Crystal & Space group & System & Theory & Mean nearest-neighbor separation [Å] & Distance between the top and bottom atomic planes of the slab [Å] & Smallest interatomic separation [Å] \\
\hline
dibarium silicide & Fm$\bar{3}$m, #225 & (111)-oriented surface, film thickness 4.6 Å & r2SCAN & 3.507 & 2.507 & 3.507 \\
anatase TiO2 & I41/amd & (110) surface, 9.3 Å film & PBEsol & 1.859 & 8.277 & 1.781 \\